Simulation summary

Compound, Space group, Case, Functional, Remark, Result
H-terminated Si(100)-(2×1) with one H per dimer atom, -, "reaction Si-H* + Si2Cl6 → Si-Cl* + SiH(SiCl3)Cl2 (ligand's swap with surface hydrogen; SiCl3 = trichlorosilyl), 1.18 nm² supercell", transition-state theory on HSE06-D3(BJ)//r2SCAN+rVV10 with a ωB97M-V cluster correction, not checked against measurements, base-10 logarithm of the forward reaction rate constant (s⁻¹) from the adsorbed complex at 300 °C -1.9; base-10 logarithm of the forward reaction rate constant (s⁻¹) from the adsorbed complex at 400 °C 0.3
free-standing (100) slab of antipolar orthorhombic (Pbca) HfO₂ with 6 cation layers, -, "3 adsorbed H₂O per face per 26 Å² surface unit cell, indices based on a 10.0 × 5.2 × 5.0 Å unit cell", r2SCAN+rVV10, not checked against measurements, average cation Bader charge in cation layer 1 from the surface (averaged over both surfaces) 2.67 e; average cation Bader charge in cation layer 2 from the surface (averaged over both surfaces) 2.66 e; average cation Bader charge in cation layer 3 from the surface (averaged over both surfaces) 2.66 e
a-InGaZnO₄ (6.9 OH/nm²), -, "reaction [C4H9S]* + MoO2Cl2 → Cl* + [C4H9S]MoO2Cl at a full inhibitor layer of butanethiol (bound by BuSH + OH* → C4H9S* + H2O; 5.2 per nm²), 1.16 nm² supercell", r2SCAN+rVV10, not checked against measurements; one patch of a glass that a learned potential made; the slab has a lower form; the top may be a constrained point on the way into the layer, "transition-state level, with the zero of energy at the separated reactants -0.17 eV"
O vacancy close to the interface of polar 4H-SiC surfaces with nitrided SiO₂, -, "0.6 Å into the amorphous SiO2 from interface 2, the C face, (000-1), of 4H-SiC against nitrided SiO2, at a site bonded to 1 C + 1 Si", HISS, one site in one model; one charge is only metastable; the same calculation in HSE06 missed its lab check, Fermi level above the 4H-SiC VBM at which charge states 0 and -1 have equal formation energy 5.51 eV; Fermi level above the 4H-SiC VBM at which charge states 0 and -2 have equal formation energy 4.84 eV; Fermi level above the 4H-SiC VBM at which charge states -1 and -2 have equal formation energy 4.17 eV
the gas-phase dissociation InF2Br⁻ → InF2⁻ + Br, -, -, ωB97M-V//ωB97X-D3(BJ), not checked against measurements, fragmentation energy at 0 K 2.34 eV
Si3N4, P63/m, "β-Si3N4-type structure, in compression along [10-10], other stresses relaxed", r²SCAN, -, separation of the silicon–nitrogen neighbours most extended by the load at 10% applied compressive strain 1.746 Å; separation of the silicon–nitrogen neighbours most extended by the load at 12% applied compressive strain 1.752 Å; separation of the silicon–nitrogen neighbours most extended by the load at 13% applied compressive strain 1.758 Å; separation of the silicon–nitrogen neighbours most extended by the load at 14% applied compressive strain 1.777 Å
"bond-breaking step MoCl₄* → MoCl₃* + Cl* on oxygen-precovered molybdenum (110), 6.2 O nm⁻²", -, surface cell area 1.12 nm², r2SCAN+rVV10//rev-vdW-DF2, "the same calculation in rev-vdW-DF2 missed its lab check on clean surfaces' barriers; the layer rearranges into a higher form than its reference, and a lower one may exist", "apparent activation barrier, referenced to the gas-phase reactant -4.39 eV; transition-state energy relative to that on the clean surface, both referenced to the gas phase 1.34 eV"
"hydroxylated α-cristobalite SiO₂(101) (single silanols, 4.9 OH/nm²)", -, "C atom (in C9H17HfN2O3; bonded to H, 2 C and Hf) of the adsorbed product of the step O-Hf(C5H5)(NMe2)2* + O3 → O-Hf(NMe2)2(C5H5O3)* (earlier: HfCp(NMe2)3 binds at O-H and loses NMe2 as HNMe2), adsorbed at a surface density of 0.61 × 10¹⁴ per cm²", r2SCAN on r2SCAN+rVV10 geometries, the product may have lower forms, "ground-state QTAIM charge of C -0.34 e; Bader atomic charge q(C) in the core-hole final state, hole charge counted -1.17 e; Bader electron gain ΔN of the adsorbate in response to core ionization (overestimates the transferred charge) 0.11"
"Ru (0001), bare", -, "reaction Hf(NEtMe)4 → Hf(NEtMe)3* + NEtMe* (Hf(NEtMe)4 = tetrakis(ethylmethylamido)hafnium) at a full inhibitor layer of acetic acid (bound by AcOH → C2H3O2* + ½ H2; 7.6 per nm²), 1.57 nm² supercell", r2SCAN+rVV10, "not checked against measurements; a surface atom is drawn up, over an unknown barrier; from a constrained structure, not a true saddle; its electronic state is in doubt", "transition-state level, with the zero of energy at the separated reactants 5.63 eV; activation barrier from the adsorbed state 6.35 eV; transition-state destabilization by the inhibitor (positive if raised), inhibited minus uninhibited surface at their respective best sites 8.72 eV"
gas-phase reaction Pt(iPr-amd)2 → Pt(iPr-amd) + iPr-amd, -, "iPr-amd: N,N'-diisopropylacetamidinato", PBE0-D3(BJ), -, "min. d(Pt-N) to the dissociating ligand, reactant structure 2.032 Å; upper end of the range of Pt–N distances to the leaving ligand in the optimized reactant structure 2.067 Å; total Wiberg-Mayer bond order to the dissociating ligand 0.94; total Bader charge of the departing ligand in the reactant complex -0.36 e; electronic bond dissociation energy without fragment relaxation 529 kJ mol⁻¹"
amorphous Al2O3 with 7.2 OH per nm², -, "reaction OH* + nPrCOOH → C4H7O2* + H2O (nPrCOOH = butanoic acid), 1.11 nm² cell, gas at 10 Pa", transition-state theory on optB88-vdW//r2SCAN+rVV10, r2SCAN+rVV10 missed its lab check on sticking probabilities; one patch of a glass that a learned potential made; other bonds change too; the slab has a lower form; with estimated vibrations, "log10 of the site-normalised net rate (s⁻¹) at 150 °C, parallel reactions not considered 4.4; log10 of the site-normalised net rate (s⁻¹) at 250 °C, parallel reactions not considered 4.4; log10 of the site-normalised net rate (s⁻¹) at 350 °C, parallel reactions not considered 4.3; log10 of the site-normalised net rate (s⁻¹) at 450 °C, parallel reactions not considered 4.3"
Ti(NH₃)Cl adsorbate on the N/Ti-terminated TiN(100) facet, -, -, rev-vdW-DF2, -, "shortest Ti-N distance (adsorbate Ti, surface N) 1.90 Å; nearest-neighbor distance from adsorbate Ti to surface Ti 2.74 Å; shortest Cl-Ti distance (adsorbate Cl, surface Ti) 2.68 Å; internal Ti-Cl bond length of the adsorbate 2.33 Å; internal Ti-N bond length of the adsorbate 2.21 Å; internal N-H bond length of the adsorbate 1.03 Å"